First-principles data

Crystal; Space group; System; Theory; Remark; Result
Pb3CdSeTe3; Cm, #8; (001) in-plane biaxial strain of +2%; GLLB-SC; -; harmonic average of the effective mass of holes over crystal directions 0.359 m_e
Mg2SnSiN4; Ama2; -; DFT (r2SCAN); -; "harmonic average of the effective mass of holes over crystal directions 1.266 m_e; relative energy vs. I-42m ordering 40.92 meV atom⁻¹"
CsLaTi2O6; P4/mmm, #123; -; DFT (r2SCAN); doubtful; harmonic average of the effective mass of holes over crystal directions 1.697 m_e
C2H5O3Re; P21/c; -; r2SCAN+D3(BJ); doubtful; harmonic average of the effective mass of holes over crystal directions 5.058 m_e
BaCaBiBr; R-3m, #166; -; LAK; -; harmonic average of the effective mass of holes over crystal directions 1.498 m_e
InGaAl5P7; R3m, #160; under biaxial strain of +2% in the (0001) plane, other dimensions fixed; r2SCAN+rVV10; -; harmonic average of the effective mass of holes over crystal directions 0.403 m_e
Y6WS12; R-3, #148; (0001) in-plane biaxial strain of -2.4%; TASK; -; harmonic average of the effective mass of holes over crystal directions 0.681 m_e
C2H18HgN2O12S2; P-1; at 1 GPa; r2SCAN+rVV10+SOC; doubtful; harmonic average of the effective mass of holes over crystal directions 4.181 m_e